First-principles data

chlorine segregated at the Cu(111)∥Mo(110) coincidence interface, 1 solute per 1.11 nm², 10:8 surface unit cell match, twist angle 5.3°, Mo strain 0.3% and -1.7% | r²SCAN (remark: not checked against measurements; an idealized interface, with no sites tried inside the Mo; the conductor would break within itself first) | free-surface segregation energy from a substitutional site in bulk Cu (negative if bound) (solute on the Mo fracture surface): -4.70 eV